Calculated properties

Formula	System	Theory	Remark	ΔE_ads for the molecularly adsorbed state (negative = stable) [eV]
amorphous SiO2 with 4.1 OH per 100 Å² of surface	WF6 adsorbed on a full inhibitor layer of (dimethylamino)trimethylsilane (bound by SiMe3(NMe2) + H* → SiC3H9* + C2H7N; 2.8 per nm²), lateral cell area: 1.45 nm²	rev-vdW-DF2//r2SCAN+rVV10	not checked against measurements; one patch of a glass that a learned potential made; the slab has a lower form	-0.26
Ru(0001) (clean surface)	tricarbonyl(trimethylenemethane)ruthenium adsorbed on a full inhibitor layer of trichloro(propyl)silane (bound by Si(nPr)Cl3 → SiC3H7Cl* + 2 Cl*; 1.3 per nm²), lateral cell area: 1.57 nm²	rev-vdW-DF2//r2SCAN+rVV10	not checked against measurements; the inhibitors move aside, over an unknown barrier	-1.09